{"formula": "Sr2RuGa", "sg": "R3m", "xc": "SOGGA11", "density of states within about 0.4 eV of the Fermi level [states/eV per atom]": 0.692}
{"formula": "RuPdP", "sg": "F-43m", "case": "Co substituting for Pd, 1 in 8", "xc": "MS0", "density of states within about 0.4 eV of the Fermi level [states/eV per atom]": 0.461}
{"formula": "UNi5", "sg": "F-43m", "case": "neutral U-on-Ni antisite (6-fold site), 24-atom cell, Ni-rich", "xc": "DFT (r2SCAN)", "formation energy [eV]": 3.03}
{"formula": "NbCoAs", "sg": "Pnma", "case": "(010)-oriented surface, t_film = 3.7 Å", "xc": "PET-MAD-S 1.6 (machine-learned potential)", "surface energy [J/m²]": 1.89}
{"formula": "Ta6CoC3S6", "sg": "C2/m", "case": "neutral Ta vacancy (6-fold site), 32-atom simulation cell, with respect to the elemental phases", "xc": "hybrid DFT (HSE06)", "remark": "doubtful: it includes the strain energy of another functional's geometry", "formation energy [eV]": 5.04}
{"formula": "Sr2Pd2Ag", "sg": "P4/mbm", "case": "(100)-oriented surface, t_film = 11.1 Å", "xc": "DFT (r2SCAN)", "surface energy [J/m²]": 0.76}
{"formula": "Y3GaN", "sg": "R-3m", "case": "Al-for-Ga substitution, 1 of 7 replaced", "xc": "hybrid DFT (HSE06)", "substitution energy [eV]": 0.30}
{"formula": "tricobalt tetraselenide", "sg": "I41/amd", "case": "Sb-for-Se substitution, 1 of 16 replaced", "xc": "SCAN+rVV10", "density of states within about 0.4 eV of the Fermi level [states/eV per atom]": 0.733}